Relaxed structures from a DFT study of these cases:
- the reaction Fe* + 2 HCl(g) + 2 CO(g) → FeCl2(CO)2(g) + H2(g) at the added Fe atom (originally bonded to 4 Fe) on Fe(110) with an adatom
- the etch reaction Fe(s) + 2 HCl(g) + 2 CO(g) → FeCl2(CO)2(g) + H2(g) of bulk Fe (Im-3m)
- the added Fe atom (originally bonded to 4 Fe) carrying 2 Cl and 1 CO on Fe(110) with an adatom

They can include metastable forms and reference structures, such as a clean host or a free molecule. Learned potentials proposed many of the starting structures, and made any amorphous part.

A slab (2 C, 2 Cl, 76 Fe and 2 O atoms, net moment 210.7 μB), relaxed in r2SCAN+rVV10 with the first 25 atoms held:
82
Lattice="14.2745 0 0 7.1372 10.0936 0 0 0 25" pbc="T T F"
Fe 0 0 6
Fe 2.855 0 6
Fe 5.71 0 6
Fe 8.565 0 6
Fe 11.42 0 6
Fe 1.427 2.019 6
Fe 4.282 2.019 6
Fe 7.137 2.019 6
Fe 9.992 2.019 6
Fe 12.847 2.019 6
Fe 2.855 4.037 6
Fe 5.71 4.037 6
Fe 8.565 4.037 6
Fe 11.42 4.037 6
Fe 14.274 4.037 6
Fe 4.282 6.056 6
Fe 7.137 6.056 6
Fe 9.992 6.056 6
Fe 12.847 6.056 6
Fe 15.702 6.056 6
Fe 5.71 8.075 6
Fe 8.565 8.075 6
Fe 11.42 8.075 6
Fe 14.274 8.075 6
Fe 17.129 8.075 6
Fe 4.277 0 7.995
Fe 7.136 0.002 8.042
Fe 2.845 2.017 7.991
Fe 5.704 2.025 8.003
Fe 8.543 2.015 7.952
Fe 11.454 2.016 7.953
Fe 14.268 2.011 8.016
Fe 4.269 4.037 7.987
Fe 7.148 4.032 8.044
Fe 9.99 4.037 7.973
Fe 12.865 4.045 7.993
Fe 15.688 4.034 8.002
Fe 5.712 6.046 8.005
Fe 8.561 6.043 8.029
Fe 11.42 6.06 8.003
Fe 14.28 6.061 8.008
Fe 17.126 6.055 8
Fe 7.137 8.064 8.011
Fe 9.985 8.068 8.001
Fe 12.853 8.08 7.994
Fe 15.703 8.082 8.009
Fe 18.556 8.069 7.99
Fe 8.561 10.088 8.005
Fe 17.124 10.092 8.002
Fe 19.988 10.084 8
Fe 10.038 1.984 9.836
Fe 11.409 4.059 9.936
Fe 1.435 1.994 9.994
Fe 4.264 2.011 10.004
Fe 7.074 2.057 10.006
Fe 5.647 4.033 9.994
Fe 14.328 4.028 10.042
Fe 17.107 4.035 9.984
Fe 7.055 6.034 10.032
Fe 10.057 6.064 10.045
Fe 12.86 6.078 10.018
Fe 15.718 6.064 10.006
Fe 18.55 6.061 10.011
Fe 8.562 8.066 10.018
Fe 11.437 8.08 9.979
Fe 14.278 8.064 9.978
Fe 17.136 8.077 10
Fe 19.961 8.077 9.992
Fe 9.986 10.069 9.996
Fe 12.796 10.09 10.031
Fe 18.566 10.088 9.996
Fe 21.402 10.088 10
Fe 8.606 0.006 10.144
Fe 12.832 2.011 10.067
Fe 8.632 3.949 10.131
C 8.809 2.138 11.322
O 7.947 1.243 11.703
Cl 8.526 6.026 11.826
Fe 10.381 2.977 11.938
Cl 12.713 3.844 11.903
C 10.507 2.196 13.601
O 10.535 1.614 14.583

A slab (2 C, 2 Cl, 76 Fe and 2 O atoms, net moment 206.1 μB), relaxed in r2SCAN+rVV10 with the first 25 atoms held:
82
Lattice="14.2745 0 0 7.1372 10.0936 0 0 0 25" pbc="T T F"
Fe 0 0 6
Fe 2.855 0 6
Fe 5.71 0 6
Fe 8.565 0 6
Fe 11.42 0 6
Fe 1.427 2.019 6
Fe 4.282 2.019 6
Fe 7.137 2.019 6
Fe 9.992 2.019 6
Fe 12.847 2.019 6
Fe 2.855 4.037 6
Fe 5.71 4.037 6
Fe 8.565 4.037 6
Fe 11.42 4.037 6
Fe 14.274 4.037 6
Fe 4.282 6.056 6
Fe 7.137 6.056 6
Fe 9.992 6.056 6
Fe 12.847 6.056 6
Fe 15.702 6.056 6
Fe 5.71 8.075 6
Fe 8.565 8.075 6
Fe 11.42 8.075 6
Fe 14.274 8.075 6
Fe 17.129 8.075 6
Fe 4.28 0 8.004
Fe 7.129 0.002 7.999
Fe 9.994 0.008 7.999
Fe 12.848 0.003 8.005
Fe 2.853 2.02 7.991
Fe 5.71 2.019 8.011
Fe 8.568 2.025 7.986
Fe 11.426 2.021 8.027
Fe 14.274 2.018 8.007
Fe 4.294 4.036 8.024
Fe 7.108 4.038 7.991
Fe 10.008 4.037 7.991
Fe 12.855 4.036 8.01
Fe 15.714 4.038 7.989
Fe 5.708 6.056 8.016
Fe 8.567 6.05 7.987
Fe 11.426 6.053 8.027
Fe 14.273 6.055 8.007
Fe 17.129 6.054 7.99
Fe 7.128 8.071 8
Fe 9.996 8.067 7.999
Fe 12.846 8.071 8.006
Fe 15.706 8.077 7.995
Fe 18.554 8.077 8.003
Fe 8.569 10.089 7.997
Fe 8.523 4.036 9.918
Fe 11.411 0.001 9.986
Fe 1.43 1.997 10.001
Fe 4.264 1.99 9.978
Fe 7.158 2.008 10.004
Fe 9.923 2.032 10.043
Fe 2.862 4.035 10.006
Fe 11.462 4.038 10.019
Fe 14.334 4.037 9.991
Fe 9.924 6.045 10.042
Fe 7.16 6.071 10.016
Fe 15.706 6.076 10.002
Fe 18.53 6.089 9.982
Fe 8.548 8.079 9.979
Fe 11.413 8.076 9.991
Fe 14.284 8.076 9.989
Fe 17.128 8.096 10.008
Fe 19.975 8.091 10.017
Fe 7.147 10.092 9.991
Fe 9.993 10.074 10.011
Fe 12.842 10.081 10.014
Fe 15.684 10.092 9.981
Fe 12.917 2.029 10.058
Fe 12.919 6.045 10.057
Fe 5.615 4.039 10.16
C 7.599 4.1 11.44
Cl 11.369 5.83 11.94
Cl 11.357 2.253 11.951
O 6.516 4.146 12.034
Fe 9.644 4.032 12.074
C 8.994 4.062 13.78
O 8.512 4.079 14.817

A slab (2 C, 2 Cl, 76 Fe and 2 O atoms, net moment 211.1 μB), relaxed in r2SCAN+rVV10 with the first 25 atoms held:
82
Lattice="14.2745 0 0 7.1372 10.0936 0 0 0 25" pbc="T T F"
Fe 0 0 6
Fe 2.855 0 6
Fe 5.71 0 6
Fe 8.565 0 6
Fe 11.42 0 6
Fe 1.427 2.019 6
Fe 4.282 2.019 6
Fe 7.137 2.019 6
Fe 9.992 2.019 6
Fe 12.847 2.019 6
Fe 2.855 4.037 6
Fe 5.71 4.037 6
Fe 8.565 4.037 6
Fe 11.42 4.037 6
Fe 14.274 4.037 6
Fe 4.282 6.056 6
Fe 7.137 6.056 6
Fe 9.992 6.056 6
Fe 12.847 6.056 6
Fe 15.702 6.056 6
Fe 5.71 8.075 6
Fe 8.565 8.075 6
Fe 11.42 8.075 6
Fe 14.274 8.075 6
Fe 17.129 8.075 6
Fe 7.133 0.01 8.01
Fe 9.999 0.004 8.002
Fe 2.848 2.014 7.996
Fe 5.705 2.019 8.013
Fe 8.561 2.027 7.968
Fe 11.447 2.023 7.987
Fe 14.266 2.019 8.008
Fe 4.28 4.032 8.001
Fe 7.114 4.041 7.976
Fe 10.02 4.046 7.975
Fe 12.847 4.043 8.026
Fe 15.704 4.036 7.984
Fe 5.705 6.054 8.046
Fe 8.559 6.057 7.993
Fe 11.426 6.058 8.029
Fe 14.276 6.056 7.997
Fe 17.125 6.052 7.989
Fe 7.126 8.066 7.998
Fe 9.994 8.066 8.006
Fe 12.851 8.079 8.014
Fe 15.702 8.079 7.988
Fe 18.551 8.068 8.004
Fe 8.562 10.085 8
Fe 11.416 10.09 8.003
Fe 19.982 10.091 8.006
Fe 10.004 2.005 9.916
Fe 8.599 4.06 9.874
Fe 5.696 0 10.011
Fe 14.272 0.006 10.003
Fe 8.55 0.052 10.009
Fe 1.422 1.997 9.998
Fe 4.274 1.995 9.994
Fe 2.86 4.024 9.999
Fe 5.628 4.023 10.045
Fe 14.329 4.029 9.985
Fe 9.913 6.079 10.032
Fe 12.948 6.063 10.028
Fe 15.704 6.07 9.991
Fe 18.482 6.083 10.025
Fe 8.524 8.093 9.983
Fe 11.421 8.078 10.025
Fe 14.313 8.107 9.995
Fe 17.105 8.099 9.995
Fe 19.984 8.088 9.989
Fe 9.995 10.079 10.004
Fe 18.576 10.073 10.022
Fe 7.132 2.038 10.065
Fe 12.876 2.033 10.056
Fe 11.403 4.063 10.106
Fe 7.174 6.045 10.111
C 7.49 4.024 11.371
Fe 8.727 2.616 11.838
O 6.491 4.678 11.803
Cl 11.444 6.062 11.806
Cl 11.206 2.35 11.991
C 7.618 1.55 12.829
O 6.907 0.924 13.478

A molecule (2 C, 2 Cl, 1 Fe and 2 O atoms, net moment 4 μB), relaxed in r2SCAN+rVV10:
7
pbc="F F F"
Fe -0.288 -0.328 0.436
Cl -2.417 -0.087 0.564
Cl 0.943 -1.59 1.66
C 0.492 1.503 0.556
O 0.895 2.541 0.742
C 0.105 -0.825 -1.455
O 0.27 -1.214 -2.503
